First-principles data

formula & system & theory & remark & result \\
\hline
Al(CH$_{3}$CH(CH$_{3}$)O)(C$_{2}$H$_{5}$)$_{2}$ adsorbate on a γ-TiAl(110) slab with a terminating Al layer & - & rev-vdW-DF2 & some starts fell apart, so it may be short-lived & Al–O bond distance in the adsorbate 1.88 angstrom; C–O bond distance in the adsorbate 1.46 angstrom \\
Al(hfac)(CH3)2 adsorbed on Rh(211) & hfac: hexafluoroacetylacetonate & rev-vdW-DF2 & some starts fell apart, so it may be short-lived & Al–O bond distance in the adsorbate 1.83 angstrom; max. C-F bond length (adsorbate) 1.37 angstrom \\
Al(CH3CH(CH2)CH3)(acac) adsorbed on Al-terminated RuAl(100) & acac: acetylacetonate & rev-vdW-DF2 & - & Al–O bond distance in the adsorbate 1.87 angstrom; max. C-O bond length (adsorbate) 1.49 angstrom \\
Al(CH3CH(CH2)CH3)2(dmap) adsorbed on Al/Ni-terminated NiAl(110) & dmap: 1-dimethylamino-2-propoxide & rev-vdW-DF2 & - & Al–O bond distance in the adsorbate 1.91 angstrom; C–O bond distance in the adsorbate 1.45 angstrom; max. C-N bond length (adsorbate) 1.49 angstrom \\